DFT results

crystal, case, functional, nearest-neighbour distance from the molecule's H to surface Co [angstrom], net Bader charge of the adsorbed molecule [e]
"OH-terminated wz-CoO(0001), 5.7 bridge-bonded OH per nm², a model for cobalt's native oxide", "bis(cyclopentadienyl)ruthenium adsorbed, 1.40 nm² periodic slab model", r2SCAN+rVV10, 2.62, -0.02